Calculated properties

MACE-MPA-0 (machine-learned potential) predicts that beta′-AuZn has an E_form of -0.21 eV atom⁻¹. In the lab, it shows a formation enthalpy of -46.1 kJ/mol (298 K).
r2SCAN+D3(BJ) predicts that PAsO4 (Pnma) (-3% biaxial strain in the (100) plane, other dimensions held) (remark: doubtful) has a harmonic average of the effective mass of holes over crystal directions of 2.318 m_0.
PBE gives FePd3 (Pmmn, No. 59) a net magnetic moment μ of 1.02 Bohr magnetons per atom. In the lab, FePd3 (Cu3Au type, Pm-3m) shows a saturation moment per atom of 1.09 μB (0 K, ordered state).
RPBE predicts that tetragonal lithium indium oxide (+2.4% biaxial strain in the (001) plane) (remark: doubtful) has a harmonic average of the effective mass of holes over crystal directions of 1.957 m_0.
PBE+D3(BJ) gives PtTaTe4 (P2/m, No. 10) (at 6 GPa) an a of 5.556 angstrom, a cell parameter along the b axis of 3.732 angstrom, a cell length c of 6.850 angstrom, a D_calc of 10.37 g cm⁻³, a nearest-neighbor distance averaged over all atoms of 2.694 angstrom and an avg. NN distance at the Te site (3 neighbors) of 2.713 angstrom.
PBE+D3(BJ) predicts that AsBiClCu (R3m, No. 160) (at 3 GPa) has a cell volume per atom of 24.8 Å³ per atom.
PBE predicts that ordered Ta0.5Nb0.5N (P-6m2, No. 187) (+2% biaxial strain in the (11-20) plane) has a density of states N(E) averaged over approximately E_F ± 0.2 eV of 0.190 states/eV per atom, a Fermi-surface average of v_F of 3.971 10⁵ m/s, a strain energy of 16.89 meV atom⁻¹ and a mean in-plane stress σ_∥ (positive = tensile) of 12.37 GPa.
r2SCAN gives ordered PbTe0.5S0.5 (Cm, No. 8) a cell volume per atom of 31.8 Å³ per atom.